Computed values

Ag2SnSe3 (Fdd2), neutral Ag vacancy (site 2 of 3), 24-atom cell, from the pure elements
functional: PET-OMat-S (machine-learned potential)
E_f: 0.68 eV

HfPtS4 (P-3m1), neutral Pt vacancy, 24-atom cell, from the pure elements
functional: rev-vdW-DF2
E_f: 3.78 eV

Mg4ZrNb3N8 (R-3m), neutral vacant nitrogen site (next to 3 Mg and 3 Nb), 32-atom supercell, referenced to the pure elements
functional: optPBE-vdW
E_f: 3.02 eV

chromium(III) iodide (P-31m), neutral vacant chromium site, 24-site supercell, μ_Cr at the Cr-rich limit
functional: r2SCAN+rVV10
E_f: 4.26 eV

Zr2NbPt9 (P4/mmm), neutral vacant platinum site (site 3 of 4), 24-atom supercell, referenced to the pure elements
functional: HSE06
remark: doubtful: it includes the strain energy of another functional's geometry
E_f: 2.45 eV

TaNb2ReS8 (Imm2), neutral rhenium antisite on the sulfur site (site 2 of 4), 24-atom supercell, referenced to the pure elements
functional: rVV10
E_f: 4.55 eV

Ta3Nb3Pt2 (R32), neutral vacant niobium site, 32-atom supercell, referenced to the pure elements
functional: HSE06
remark: doubtful: it includes the strain energy of another functional's geometry
E_f: 2.61 eV

Ba6RhPd (C2/m), neutral Ba vacancy (site 1 of 2), 32-atom cell, from the pure elements
functional: PBEsol
E_f: 1.86 eV